Computed values

formula  symmetry  functional  computed direct gap E_g,dir [eV]
PbGe3Te4  R-3m  N12  0.447